At the DFT-r2SCAN level, substitutional Ta on the In site (Ta_{In}) in chalcopyrite CuInS2 [#122] (1 in 8) shows a lattice constant a of 5.508 Å, a lattice constant c of 11.12 Å, a mean distance from the doped site to its 4 nearest neighbours of 2.393 Å and a change in volume per atom of -0.593 %.
According to DFT-HSE06, PbSi4O9 [#188] has a theoretical band gap of 4.8 eV.
At the HSE12s level, substitutional S on the P site (S_{P}) in Y6SbP2Se3 [#2] (1 in 6) shows a density of states within about 0.4 eV of the Fermi level of 0.297 states/eV per atom.
According to DFT-r2SCAN, a sheet of In4Se3S (remark: doubtful) has an electron affinity of 4.3 eV.
According to DFT-HSE06, NbV5W4(110) [#123] (4.3 Å film) has a theoretical band gap of 0.0 eV.
According to DFT-PBEsol, TiTaC(11-20) [#156] (7.6 Å film) has a work function of 3.4 eV.
At the MACE-MPA-0 (machine-learned potential) level, Zr3CoBi [#11] (remark: without LO-TO splitting) shows a top optical phonon of 206 cm-1.
At the DFT-r2SCAN level, Hf5CoZn4(110) [#123] (6.8 Å film) shows a mean distance to the nearest neighbour of 2.753 Å, a distance between the film's outermost nuclei of 4.817 Å and a shortest distance between two atoms of 2.503 Å.
At the DFT-HSE06 level, neutral interstitial O (O_{i}) in SrCuO6I [#149] (27-atom cell) shows a largest shift of a host atom of 0.332 Å.
At the DFT-HSE06 level, Ca2Pd2Cu(100) [#43] (4.8 Å film) shows a density of states within about 0.2 eV of the Fermi level of 0.240 states/eV per atom.
According to OFR2, substitutional As on the Ge site (As_{Ge}) (site 3 of 3) in Si6Ge5Sn [#115] (1 in 20) (remark: doubtful: it includes the strain energy of another functional's geometry) has a substitution energy of 0.4 eV.
At the DFT-HSE06 level, a neutral Ga vacancy in BaAu2GaSi [P4/nmm] (30-atom cell, from the pure elements) (remark: doubtful: it includes the strain energy of another functional's geometry) shows a defect formation energy of 1.1 eV.